Simulation summary

## atomic O adsorbed on Ir(111) precovered with 3.9 C per nm², 1.03 nm² cell
optB88-vdW//rev-vdW-DF2 results
remark: the same calculation in rev-vdW-DF2 missed its lab check on clean surfaces; the search may have missed a lower arrangement of the layer
E_f (vs. H2O(g), H2(g)): 0.85 eV
E_ads − E_ads(clean surface), positive if weaker: 0.45 eV

## isolated Xe⁰–Au⁰ atom pair, lowest electronic state found, relative to the separate atoms
scalar-relativistic CCSD(T) results
remark: not checked against measurements
interatomic potential energy U(r) at r = 2 Å: 4.877 eV
interatomic potential energy U(r) at r = 2.2 Å: 1.907 eV
interatomic potential energy U(r) at r = 2.4 Å: 0.692 eV
interatomic potential energy U(r) at r = 2.6 Å: 0.223 eV
interatomic potential energy U(r) at r = 2.8 Å: 0.049 eV

## alpha-quartz SiO2, C(Si)–C(Si), charge +1, spin 1/2, about C1 symmetry, nucleus: O with 2 Si at 1.61 Å, 2.61 Å from the atom with the most spin
r2SCAN on HSE06 geometries results
¹⁷O quadrupolar coupling constant CQ: -5.01 MHz
atomic spin population (Voronoi partitioning): 0.045 electrons

## surface reaction CH2C(CH)CH2* + O* ⟶ CH2C(C)CH2* + OH* on the Mo(111) slab
r2SCAN+rVV10//rev-vdW-DF2 results
remark: not checked against measurements
energy of reaction with all species adsorbed separately: 0.08 eV

## hexagonal La2O3, Va(O)–H(i), charge -2, spin 3/2, on the O site with 4 La at a mean 2.39 Å, about C3v symmetry, nucleus: O with 4 La at 2.34 to 2.44 Å, 4.62 Å from the atom with the most spin, mean of 3 alike
PBEsol on HSE06 geometries results
remark: the ground state is unsure
¹⁷O hyperfine coupling (Axx + Ayy + Azz)/3: -0.26 MHz
uniaxial hyperfine constant b of the oxygen-17 nucleus (A∥ = a + 2b): -0.53 MHz
¹⁷O quadrupolar coupling constant CQ: -0.65 MHz
atomic spin population (Voronoi partitioning): 0.030 electrons

## gas-phase dissociation W(O)Me⁻ → WO⁻ + CH3
ωB97M-V//ωB97X-D3(BJ) results
remark: not checked against measurements
dissociation energy at 0 K: 3.08 eV

## gaseous LaH2(NH2)⁺, doublet, rearranged, cation of: amidodihydridolanthanum
ωB97X-D3(BJ) results
minimum internuclear distance r_min(La–H): 2.055 Å
distance between the lanthanum and nitrogen atoms: 2.593 Å

## gas-phase reaction Se(NHMe)2 → Se(NHMe) + NHMe
a collision-limit estimate on CCSD(T)//PBE0-D3(BJ) results
remark: not checked against measurements
log10 of the upper-bound first-order rate constant (s⁻¹) in the high-pressure limit at 200 °C: -3.8
log10 of the upper-bound first-order rate constant (s⁻¹) in the high-pressure limit at 300 °C: 0.3
log10 of the upper-bound first-order rate constant (s⁻¹) in the high-pressure limit at 400 °C: 3.1

## gaseous Rh(C6H4F3)(PMe3)(C2H4) (C6H4F3 has SMILES FC(F)(F)[c-]1cccc1), from the crystal with space group Pbca, 8 formula units per primitive cell
rev-vdW-DF2 results
electric dipole moment: 3.68 D
Rh-C bond length (avg.): 2.226 Å
Rh-P bond length (avg.): 2.219 Å

## Rh(211) surface under thermal ALD of Rh with [RhCl(CO)2]2 and NH3 supplied in turn, doses: 10 Pa for 2 s then 100 Pa for 10 s, with 5 s purges
a mean-field microkinetic model on rev-vdW-DF2 (worse than guessing on published processes) results
remark: this model missed its lab check; every site acts as a step edge in the model; the model has no sink for the precursor's carbon, so any that stays limits growth; unlimited, CVD-like growth from an endless supply of gas
net areal density of Rh atoms added per cycle at 200 °C: 4.6 atoms/nm²
net areal density of Rh atoms added per cycle at 300 °C: 260 atoms/nm²
net areal density of Rh atoms added per cycle at 400 °C: 8800 atoms/nm²

## isolated Cd⁰–Hf⁰ atom pair, lowest electronic state found, spin-unrestricted
scalar-relativistic MP2 results
remark: unlike r2SCAN's
excess of α over β electrons at an interatomic distance of 2 Å: 2

## the reaction CH3NCH2* → CH2NCH2* + H* on Si-terminated tetragonal MoSi2(112)
harmonic transition-state theory on rev-vdW-DF2 results
remark: this method missed its lab check on barriers
lg(k_fwd/s⁻¹) at 200 °C: 6.6
lg(k_fwd/s⁻¹) at 300 °C: 7.6
lg(k_fwd/s⁻¹) at 400 °C: 8.4
log10(k_rev/s⁻¹) at 300 °C, per site at unit coverages: 3.4
common logarithm of the reaction probability per molecule striking the surface from the gas at 300 °C: 0.0